{"formula": "monoclinic CdHgAsP3", "sg": "No. 5", "xc": "HSE", "computed bandgap [eV]": 0.95}
{"formula": "monoclinic PdSrH4", "sg": "No. 15", "xc": "DD-RSH-CAM with spin-orbit coupling", "computed bandgap [eV]": 3.49}
{"formula": "tetragonal Ti2AlMg2Lu3O12", "sg": "No. 142", "xc": "HSE", "computed bandgap [eV]": 4.84}
{"formula": "monoclinic Pt4Mn6NiMg4Sr5O30", "sg": "No. 12", "xc": "HSE", "computed bandgap [eV]": 2.88}